{"formula": "Ca4Pd3AuAl4Ge4", "sg": "R3m", "xc": "r2SCAN-L", "remark": "doubtful: it includes the strain energy of another functional's geometry", "mixing enthalpy with respect to R3m CaPdAlGe and R3m CaAuAlGe [meV atom⁻¹]": -4.501}